At the r2SCAN+rVV10 level, amorphous Ge36P7Se51S6 (remark: a learned potential made the glass) shows a constant-volume specific heat (harmonic approximation, 100 K) of 0.227 J/g·K, a constant-volume specific heat (harmonic approximation, 150 K) of 0.279 J/g·K, a constant-volume specific heat (harmonic approximation, 200 K) of 0.306 J/g·K, a constant-volume specific heat (harmonic approximation, 250 K) of 0.321 J/g·K, a constant-volume specific heat (harmonic approximation, 300 K) of 0.330 J/g·K and a constant-volume specific heat (harmonic approximation, 400 K) of 0.340 J/g·K.

At the r2SCAN+rVV10 level, amorphous Si69Ti13B11Al7 oxide (remark: a learned potential made the glass; this method failed its lab check; its conductivities tend to be low) shows a diffuson thermal conductivity (Allen-Feldman) at 300 K of 0.858 W/mK and a thermal diffusivity a (T = 300 K) of 0.484 mm²/s.

At the r2SCAN+rVV10 level, amorphous Si78H12O10 (density 2.380 g/cm³) (remark: a learned potential made the glass) shows a pressure in the simulation cell of 3.6 GPa.

According to HSE, rhenium incorporated on the hafnium site in amorphous Hf33.33O66.67 (mean across sites) (remark: this method failed its lab check; a learned potential made the glass) has an effective Hubbard U in charge state +2 of 0.55 eV, an effective Hubbard U in charge state +1 of 0.96 eV and an effective Hubbard U in charge state 0 of 0.94 eV.